Computed values

Calculations on RuTiSi in Pnma (DFT-r2SCAN optimised structure, b0 < a0 < c0) with LAK yield a product ρλ of resistivity and mean free path (constant mean free path, along a) of 96.6 ×10⁻¹⁶ Ω m², a product ρλ of resistivity and mean free path (constant mean free path, along b) of 64.9 ×10⁻¹⁶ Ω m², a product ρλ of resistivity and mean free path (constant mean free path, along c) of 59.5 ×10⁻¹⁶ Ω m² and a product ρλ of resistivity and mean free path (constant mean free path, from the conductivity's mean over directions) of 70.5 ×10⁻¹⁶ Ω m². With DFT-r2SCAN, we obtain for A15 AlMo3 in Pm-3n (relaxed using the r2SCAN functional) a product ρλ of resistivity and mean free path (constant mean free path) of 14.4 ×10⁻¹⁶ Ω m². Calculations on TlLi3 in Fm-3m (relaxed using the r2SCAN functional) with r2SCAN + spin-orbit coupling yield a product ρλ of resistivity and mean free path (constant mean free path) of 11.1 ×10⁻¹⁶ Ω m². With DFT-r2SCAN, we obtain for Be2Nb3 in P4/mbm (relaxed using the r2SCAN functional) a product ρλ of resistivity and mean free path (constant mean free path, along a) of 10.7 ×10⁻¹⁶ Ω m², a product ρλ of resistivity and mean free path (constant mean free path, along c) of 7.52 ×10⁻¹⁶ Ω m² and a product ρλ of resistivity and mean free path (constant mean free path, from the conductivity's mean over directions) of 9.38 ×10⁻¹⁶ Ω m².